Simulation summary

PET-OMat-S (machine-learned potential) run on Co₃Cu₄ (space group I4mm) finished: elastic constant C44 = 97.01 GPa, Poisson's ratio (Hill average) = 0.329, longitudinal speed of sound in a polycrystal = 5.224 km/s, transverse speed of sound in a polycrystal = 2.639 km/s, elastic Debye temperature = 391.2 K